Simulation summary

PBEsol gives HfBa2Se4 (I4/mmm) (remark: doubtful) a conduction-band effective mass of 0.19 m_e.
PBEsol gives CdPbSe2 (Pmc2_1) a conduction-band effective mass of 0.45 m_e.
TASK gives NbAg3Se4 (P-43m) a conduction-band effective mass of 1.54 m_e.
PBEsol gives Zn5CdSe2Te4 (P3m1) a conduction-band effective mass of 0.09 m_e.
HSE06 gives B6Sb5P (P31m) a conduction-band effective mass of 0.29 m_e.
r2SCAN gives ZnSiGeO5 (C2/c) a conduction-band effective mass of 0.36 m_e.
HLE16 predicts that Ga4InP5 (Imm2) has a conduction-band effective mass of 0.14 m_e.
LDA gives GaCuCl4 (I-4) a conduction-band effective mass of 0.46 m_e.
HISS predicts that HgCuNaSiS4 (I-4) has a conduction-band effective mass of 0.25 m_e.
N12 gives SnSc2MgN4 (I-42m) a conduction-band effective mass of 0.36 m_e.
PBEsol predicts that SrCaSF2 (P4/mmm) (2 + 2 superlattice) has a conduction-band effective mass of 0.63 m_e.
PBEsol predicts that GaCu2BTe4 (I-4) (remark: doubtful) has a conduction-band effective mass of 0.38 m_e.
rMS-RPBEl predicts that AlGaHgSe4 (I-4) has a conduction-band effective mass of 0.17 m_e.
LDA gives CrRbS2 (R3m) a conduction-band effective mass of 0.78 m_e.
PBEsol gives Al2Ga2In2SbAs5 (P1) a conduction-band effective mass of 0.04 m_e.
r2SCAN+D3(BJ) gives TaNaOCl4 (C2) a conduction-band effective mass of 1.23 m_e.